DFT results

compound & case & method & remark & initial-state O 1s core-level binding energy shift relative to the O average in the defect-free film [eV] & O 1s BE shift (initial state only, same atom, defective minus pristine) [eV] \\
\hline
amorphous InGaZnO$_{4}$ cooled from the melt at 270 K/ps & O atom (bonded to 2 In and 1 Ga; to 3 In and 1 Ga without the defect; 3.22 Å from the defect) at an O vacancy holding two H (charge +2; as one H on metal and a hydroxyl; the missing O was bonded to 2 In and 1 Ga; nearest metals Ga at 1.8 Å, In at 2.4 Å, Zn at 2.9 Å, In at 3.0 Å and In at 3.7 Å) & r²SCAN & not checked against measurements; a learned potential made the glass; without the cell's charged background, about 0.2 eV higher per unit of positive charge; with the core hole its sign may differ & 0.74 & 0.36 \\